Computed values

When La2Cu4AuSi3 in P-4m2, tetragonal is calculated with DFT (r2SCAN), the mean Bader basin volume V_Bader of La is 20.8 Å^3, the mean Bader basin volume V_Bader of Cu is 14.5 Å^3, the mean Bader basin volume V_Bader of Au is 21.6 Å^3 and the mean Bader basin volume V_Bader of Si is 18.4 Å^3.
We ran DFT (r2SCAN) on Fe2NiPt in Pmmm, orthorhombic and found that its mean Bader basin volume V_Bader of Fe is 10.5 Å^3, its mean Bader basin volume V_Bader of Ni is 11.8 Å^3 and its mean Bader basin volume V_Bader of Pt is 17.8 Å^3.
We ran DFT (r2SCAN) on Nb4V2Si3C3 in C2/c, monoclinic and found that its mean Bader basin volume V_Bader of Nb is 12.8 Å^3, its mean Bader basin volume V_Bader of V is 8.9 Å^3, its mean Bader basin volume V_Bader of Si is 17.8 Å^3 and its mean Bader basin volume V_Bader of C is 11.1 Å^3.
When VNi5Ir6 in Immm, orthorhombic is calculated with DFT (r2SCAN), the mean Bader basin volume V_Bader of V is 8.2 Å^3, the mean Bader basin volume V_Bader of Ni is 9.7 Å^3 and the mean Bader basin volume V_Bader of Ir is 15.8 Å^3.
When LaLuNi2Al4 in Amm2, orthorhombic is calculated with DFT (r2SCAN), the mean Bader basin volume V_Bader of La is 22.1 Å^3, the mean Bader basin volume V_Bader of Lu is 16.8 Å^3, the mean Bader basin volume V_Bader of Ni is 26.3 Å^3 and the mean Bader basin volume V_Bader of Al is 13.9 Å^3.
When TiTa5Fe6 in Immm, orthorhombic is calculated with DFT (r2SCAN), the mean Bader basin volume V_Bader of Ti is 9.8 Å^3, the mean Bader basin volume V_Bader of Ta is 14.7 Å^3 and the mean Bader basin volume V_Bader of Fe is 14.4 Å^3.
When LaNiPdSi2 in I-4m2, tetragonal is calculated with DFT (r2SCAN), the mean Bader basin volume V_Bader of La is 20.2 Å^3, the mean Bader basin volume V_Bader of Ni is 14.4 Å^3, the mean Bader basin volume V_Bader of Pd is 19.1 Å^3 and the mean Bader basin volume V_Bader of Si is 16.5 Å^3.
We ran r2SCAN+rVV10 on C4H7N3O6 in P21/c, monoclinic and found that its mean Bader basin volume V_Bader of C is 6.5 Å^3, its mean Bader basin volume V_Bader of H is 4.8 Å^3, its mean Bader basin volume V_Bader of O is 16.0 Å^3 and its mean Bader basin volume V_Bader of N is 10.0 Å^3.
When C14H11BrN2O4 in P-1, triclinic is calculated with r2SCAN+rVV10, the mean Bader basin volume V_Bader of C is 9.6 Å^3, the mean Bader basin volume V_Bader of H is 5.7 Å^3, the mean Bader basin volume V_Bader of O is 15.6 Å^3, the mean Bader basin volume V_Bader of N is 10.0 Å^3 and the mean Bader basin volume V_Bader of Br is 33.6 Å^3.
We ran r2SCAN+rVV10 on C6H5ClN6 in Pc and found that its mean Bader basin volume V_Bader of C is 8.1 Å^3, its mean Bader basin volume V_Bader of H is 5.3 Å^3, its mean Bader basin volume V_Bader of N is 14.5 Å^3 and its mean Bader basin volume V_Bader of Cl is 30.5 Å^3.
When CaY2Ge4O12 in Cmme, orthorhombic is calculated with DFT (r2SCAN), the mean Bader basin volume V_Bader of Ca is 12.1 Å^3, the mean Bader basin volume V_Bader of Y is 12.4 Å^3, the mean Bader basin volume V_Bader of Ge is 7.7 Å^3 and the mean Bader basin volume V_Bader of O is 15.4 Å^3.
When AgCuIn2S4 in I-42m, tetragonal is calculated with DFT (r2SCAN), the mean Bader basin volume V_Bader of Ag is 22.2 Å^3, the mean Bader basin volume V_Bader of Cu is 14.2 Å^3, the mean Bader basin volume V_Bader of In is 19.1 Å^3 and the mean Bader basin volume V_Bader of S is 26.9 Å^3.
We ran DFT (r2SCAN) on Cu14AgGa in Amm2 and found that its mean Bader basin volume V_Bader of Cu is 11.8 Å^3, its mean Bader basin volume V_Bader of Ag is 15.1 Å^3 and its mean Bader basin volume V_Bader of Ga is 12.6 Å^3.
When CsHSeO3 in P-1, triclinic is calculated with DFT (r2SCAN), the mean Bader basin volume V_Bader of Cs is 35.2 Å^3, the mean Bader basin volume V_Bader of H is 1.7 Å^3, the mean Bader basin volume V_Bader of Se is 17.6 Å^3 and the mean Bader basin volume V_Bader of O is 17.7 Å^3.
When CaPdAu6 in P4/mmm, tetragonal is calculated with DFT (r2SCAN), the mean Bader basin volume V_Bader of Ca is 11.3 Å^3, the mean Bader basin volume V_Bader of Pd is 16.0 Å^3 and the mean Bader basin volume V_Bader of Au is 19.6 Å^3.
We ran r2SCAN+rVV10 on Cs2Rb2CdSb2 in R-3m, rhombohedral and found that its mean Bader basin volume V_Bader of Cs is 45.6 Å^3, its mean Bader basin volume V_Bader of Rb is 36.4 Å^3, its mean Bader basin volume V_Bader of Cd is 43.8 Å^3 and its mean Bader basin volume V_Bader of Sb is 66.3 Å^3.